Computed values

tetragonal La₂Ni₃AuAs₄ [#115], neutral vacancy on the Au sublattice, 40-atom supercell | DFT-PBEsol | density of states within about 0.4 eV of the Fermi level 0.444 states/eV per atom
tetragonal Ca₄PtBiO [#107], neutral vacancy on the Bi sublattice, 35-atom supercell | DFT-r2SCAN | density of states within about 0.4 eV of the Fermi level 0.345 states/eV per atom
rhombohedral PtTe [#166] | optB88-vdW | density of states within about 0.4 eV of the Fermi level 0.461 states/eV per atom
trigonal Hf₂TiCN₂ [#164], Sn-on-Hf substitution, 1 in every 8 substituted | DFT-r2SCAN | density of states within about 0.4 eV of the Fermi level 0.329 states/eV per atom
tetragonal Ca₂Ir₄ZnSi₃ [#115], Al-on-Si substitution (4-fold site), 1 in every 9 substituted | DFT-PBEsol | density of states within about 0.4 eV of the Fermi level 0.331 states/eV per atom
cubic Ti₂Co [#227], W-on-Ti substitution (6-fold site), 1 in every 16 substituted | DFT-r2SCAN | density of states within about 0.4 eV of the Fermi level 1.132 states/eV per atom
xifengite (Fe₅Si₃), Au-on-Si substitution, 1 in every 12 substituted | DFT-r2SCAN | density of states within about 0.4 eV of the Fermi level 0.580 states/eV per atom | spin polarisation near the Fermi level -51.56 % | net spin moment of the cell 41.25 μB | largest spin moment on one atom 2.910 μB
trigonal LaCoZn [#157], neutral vacancy on the La sublattice, 27-atom supercell | AM05 | density of states within about 0.4 eV of the Fermi level 0.905 states/eV per atom
orthorhombic Pd₂Cu₃Ga₈ [#65] | optPBE-vdW | density of states within about 0.4 eV of the Fermi level 0.310 states/eV per atom
tetragonal La₄Bi₃Te [#139], Pb-on-Bi substitution (site 2 of 2), 6.67% Pb substitution | r2SCAN+SOC | density of states within about 0.4 eV of the Fermi level 0.331 states/eV per atom
HfCr3 [C2/m] | DFT-PBEsol | density of states within about 0.4 eV of the Fermi level 0.810 states/eV per atom
tetragonal GaGe₂Sb [#122], neutral antisite Sb on the Ga sublattice, 32-atom supercell | HSEsol | density of states within about 0.4 eV of the Fermi level 0.248 states/eV per atom
rhombohedral Y₈As₃Te₄S [#166] | LAK | density of states within about 0.4 eV of the Fermi level 0.362 states/eV per atom
monoclinic Pd₃Se₄ [#12] | DFT-HSE06 | density of states within about 0.4 eV of the Fermi level 0.358 states/eV per atom
Ta2V3Sn [P63/mmc] | DFT-r2SCAN | density of states within about 0.4 eV of the Fermi level 1.090 states/eV per atom
tetragonal TaRu₂RhAl₂ [#99], neutral vacancy on the Rh sublattice (site 1 of 2), 48-atom supercell | WC | density of states within about 0.4 eV of the Fermi level 0.574 states/eV per atom
TiS [P63/mmc], Ru substituting for Ti, 1 in 18 | r2SCAN+SOC | density of states within about 0.4 eV of the Fermi level 0.665 states/eV per atom
orthorhombic PuSi [#62], Ge-on-Si substitution, 6.25% Ge substitution | DFT (LDA) | density of states within about 0.4 eV of the Fermi level 2.903 states/eV per atom | spin polarisation near the Fermi level 79.60 % | net spin moment of the cell 90.53 μB | largest spin moment on one atom 4.913 μB
orthorhombic Y₄As₃Te [#47], neutral vacancy on the Y sublattice (site 2 of 3), 32-atom supercell | DFT-PBEsol | density of states within about 0.4 eV of the Fermi level 0.197 states/eV per atom
tetragonal MoGe₂, Cd-on-Ge substitution, 10% Cd substitution | DFT-PBEsol | density of states within about 0.4 eV of the Fermi level 0.394 states/eV per atom
rhombohedral BaRuIn₃ [#166], Pt-on-Ru substitution, 1 in every 7 substituted | DFT-HSE06 | density of states within about 0.4 eV of the Fermi level 0.445 states/eV per atom
Yb3Pt4 [R-3] | DFT-HSE06 (remark: doubtful: the average over energy may be far from the value at the Fermi level itself, and can even change the other way) | density of states within about 0.4 eV of the Fermi level 1.426 states/eV per atom
Ba4Pd3 [I-43d], Li substituting for Pd, 1 in 12 | optPBE-vdW | density of states within about 0.4 eV of the Fermi level 0.582 states/eV per atom
MgPdGa [P-6m2], neutral Ga-on-Pd antisite, 36-atom cell | OFR2 | density of states within about 0.4 eV of the Fermi level 0.329 states/eV per atom
tetragonal Hf₇C₂N₅ [#139], Ti-on-Hf substitution (site 3 of 4), 14.3% Ti substitution | DFT-r2SCAN | density of states within about 0.4 eV of the Fermi level 0.258 states/eV per atom
triclinic Mg₂Sc₃Ag₃ [#2] | HISS | density of states within about 0.4 eV of the Fermi level 0.500 states/eV per atom
rhombohedral TiNiAl₅ [#160], Zr-on-Ti substitution, 1 in every 4 substituted | DFT (LDA) | density of states within about 0.4 eV of the Fermi level 0.531 states/eV per atom
orthorhombic IrCuAl₂ [#67] | DFT-r2SCAN | density of states within about 0.4 eV of the Fermi level 0.079 states/eV per atom
TiCoPtAl [I-4m2], neutral Ti-on-Al antisite, 32-atom cell | DFT-PBEsol | density of states within about 0.4 eV of the Fermi level 0.639 states/eV per atom | spin polarisation near the Fermi level 0.98 % | net spin moment of the cell 0.564 μB | largest spin moment on one atom 0.263 μB
Zr3Ti4N7 [R-3m], C substituting for N (site 4 of 4), 14.3% C | optB88-vdW | density of states within about 0.4 eV of the Fermi level 0.378 states/eV per atom
Sc3ZrSn2 [P-4m2] | DFT-r2SCAN (remark: doubtful: the average over energy may be far from the value at the Fermi level itself, and can even change the other way) | density of states within about 0.4 eV of the Fermi level 0.737 states/eV per atom
tetragonal Tl₂TiFCl₄ [#123], Se-on-Cl substitution, 1 in every 16 substituted | DFT-PBEsol | density of states within about 0.4 eV of the Fermi level 0.366 states/eV per atom | spin polarisation near the Fermi level 88.73 % | net spin moment of the cell 3 μB | largest spin moment on one atom 0.643 μB